Mg3Al2GeO8 (Cm, No. 8) was studied in mBJ, where its calculated maximum gap around the Fermi energy equals 4.959 eV and its calculated E_gap (HOMO-LUMO) equals 4.959 eV.

Within HSE06 hybrid DFT, a silver dopant on a tin site (site 1 of 2) in MgPbSnS3 (P3m1, No. 156) (1 in 8) is found to have a calculated maximum gap around the Fermi energy of 0.654 eV and a calculated E_gap (HOMO-LUMO) of 0.000 eV.

O substituting for F (5-fold site) in K2ZrF6 (C2/c) (1 in 24) was studied in r2SCAN meta-GGA (remark: doubtful), where its calculated maximum gap around the Fermi energy equals 3.001 eV.

A neutral vacancy on the iodine sublattice (site 3 of 4) in TeI4 (P-1, No. 2) (30-atom cell) was studied in r2SCAN+D3(BJ) (remark: doubtful), where its calculated maximum gap around the Fermi energy equals 0.456 eV.